Simulation summary

r²SCAN gives MnIr2Se4 [Fd-3m] a ΔH$_f$ of -0.51 eV per atom. r2SCAN+rVV10 gives tetragonal Bi$_2$InO$_6$ [P4$_2$/mnm] a V/N of 13.9 Å³/atom. r²SCAN gives a monoclinic Mn$_2$GeSi(100) slab [P2$_1$] a specific surface energy of 1.32 J m⁻². r²SCAN gives Zn2SiS2 [Imm2] a ΔH$_f$ of -0.66 eV per atom. r2SCAN+rVV10 gives monoclinic CoAsTe [P2$_1$/c] a ΔH$_f$ of -0.25 eV per atom. r²SCAN gives a hexagonal Cs$_3$Ag(10$\bar{1}$6) slab [P$\bar{6}$m2] a specific surface energy of 0.11 J m⁻². r2SCAN+rVV10 gives a monoclinic Ge(TeO$_3$)$_2$(011) slab [P2$_1$/c] a specific surface energy of 0.69 J m⁻². r²SCAN gives cubic Be$_4$B$_6$O$_{13}$ [I$\bar{4}$3m] an ion-clamped dielectric constant (r²SCAN) of 2.88.